MACE-MPA-0 (machine-learned potential) predicts that Pt$_{3}$Ni$_{4}$Ge$_{3}$Si in P3m1 (under biaxial strain of +1.6% in the (0001) plane) has an energy difference ΔE with respect to the unstrained lattice of 2.260 meV atom⁻¹ and a mean in-plane normal stress in the tension-positive convention of 1.624 GPa.